First-principles data

[r2SCAN] hexagonal C₂GeNb₄Zn (space group P6̄m2, hexagonal): B0 = 180 GPa
[r2SCAN+U] elpasolite CrF₆K₂Na: B0 = 52 GPa